Simulation summary

| compound | space group | system | method | remark | result |
|---|---|---|---|---|---|
| cubic gallium arsenide (GaAs) | F-43m | Mn substituting for Ga at the Ga-core 60° perfect dislocation, Burgers vector 1/2⟨110⟩, line along ⟨110⟩, glide plane (111), core structure: glide set, with a 5/7 ring and a single period, one defect per 16.0 Å of line | r²SCAN | - | distance from Mn to its nearest atom (in the bulk, charge -1) 2.49 Å; Löwdin charge of Mn (in the bulk, charge -1) 1.06 e; Hirshfeld moment of Mn (in the bulk, charge -1) 4.35 μB |
| Ge | Fd-3m | Mn on Ge's site at the Lomer edge dislocation, Burgers vector 1/2⟨110⟩, line along ⟨110⟩, glide plane (001), core structure: 5/7 ring, one defect per 16.1 Å of line | r²SCAN | the crystal between the cell's cores is strongly sheared | distance from Mn to its nearest atom (at the core, charge -2) 2.56 Å; Löwdin charge of Mn (at the core, charge -2) 1.06 e; Hirshfeld moment of Mn (at the core, charge -2) 4.44 μB; distance of its best site from the core's centre (charge -2) 2.7 Å; excess Voronoi volume of its best site in the clean core (charge -2) 22.3 % |